DFT results

## monoclinic HfO2 (P21/c), Zr on Hf's site next to interstitial Cu, charge 0, spin 1/2, about C1 symmetry, nucleus: Zr with 7 O at 2.10 to 2.32 Å and 1 Cu at 2.55 Å, part of the defect and with the most spin
r2SCAN on HSE06 geometries results
remark: hardly checked against measurements for such a metal; this charge is never the stable one; the orbital term is left out, and may be large; the isotropic part lacks core polarization; in a test radical the isotropic part was over 25% off the all-electron value
axial hyperfine parameter b of ⁹¹Zr (defined by A∥ = a + 2b): -12.2 MHz

## non-crystalline In-Ga oxide of metal composition In:Ga = 1:5, Ga atom (bonded to 4 O; to 5 O without the defect; 3.34 Å from the defect) at interstitial H (charge -1; as a hydroxyl; nearest metals Ga at 2.3 Å, Ga at 2.6 Å, In at 2.7 Å, Ga at 2.8 Å and Ga at 3.1 Å)
LAK on r2SCAN geometries results
remark: such values missed their lab check; a learned potential made the glass; metals trap two of the electrons, and in HSE06 such forms are almost never as stable as charge +1
C_Q(⁷¹Ga): 26.0 MHz